Crystal, Space group, Theory, Surface energy γ [J/m2]
Pd₆B (110) surface, C2/c, RPBE, 1.2